Calculated properties

| Crystal | Symmetry | Case | Method | Remark | Energy relative to the C2/m order with 40% unlike pairs [meV/atom] |
|---|---|---|---|---|---|
| InSb2Se4 | C2/m | C2/m order with 47% unlike pairs | optB88-vdW | doubtful: it includes the strain energy of another functional's geometry | 5.892 |